First-principles data

r²SCAN gives Ga2AlInP3As in Cm a V/N of 22.2 Å3/atom. r2SCAN+rVV10 gives Ti2Fe in I4/mmm a V/N of 13.9 Å3/atom.